Calculated properties

- monoclinic BaAu4As2(100) surface (C2/m), t_film = 12.0 Å: r2SCAN+SOC electronic density of states near the Fermi level (within about 0.2 eV) 0.187 states/eV per atom
- monoclinic HfTaSe2Te2 (C2/m), sheet, 2 layers thick: HSE06+D3(BJ) (remark: doubtful) electronic density of states near the Fermi level (within about 0.2 eV) 0.400 states/eV per atom
- trigonal Al2C(11-20) surface (P-3m1), t_film = 7.7 Å: DFT-r2SCAN electronic density of states near the Fermi level (within about 0.2 eV) 0.177 states/eV per atom
- Zr3Ir2PdAl3, (10-10) film, about 12 Å thick, orientation given in the ordered crystal's axes, with tantalum in place of the outermost zirconium: optPBE-vdW electronic density of states near the Fermi level (within about 0.2 eV) 0.673 states/eV per atom